First-principles data

At the r²SCAN level, monoclinic Rh2Sr2Sb (C2/c, no. 15) shows a permittivity at 633 nm (ε1) of -0.88 and a permittivity at 633 nm (ε2) of 15.
According to r2SCAN+rVV10, orthorhombic Th2RbSe6 (Immm, no. 71) has a permittivity at 633 nm (ε1) of 3.5 and a permittivity at 633 nm (ε2) of 1.7.
At the r²SCAN level, tetragonal Zn2Ag2Mg (P4/mbm, no. 127) shows a permittivity at 633 nm (ε1) of -16 and a permittivity at 633 nm (ε2) of 31.
At the r²SCAN level, tetragonal Sn3FeSr (I4mm, no. 107) shows a permittivity at 633 nm (ε1) of 1.1 and a permittivity at 633 nm (ε2) of 24.
At the r²SCAN level, rhombohedral Ga2ZnPdSc4 (R-3m, no. 166) shows a permittivity at 633 nm (ε1) of 1.8 and a permittivity at 633 nm (ε2) of 17.
According to r2SCAN+rVV10, tetragonal Au2CuLa4Sb8 (I-42m, no. 121) has a permittivity at 633 nm (ε1) of 6.7 and a permittivity at 633 nm (ε2) of 13.
According to r²SCAN, monoclinic AlGaMgGe (Pm, no. 6) has a permittivity at 633 nm (ε1) of -8.8 and a permittivity at 633 nm (ε2) of 54.
At the r²SCAN level, ScZrRuRh (P4mm) shows a permittivity at 633 nm (ε1) of -1.0 and a permittivity at 633 nm (ε2) of 17.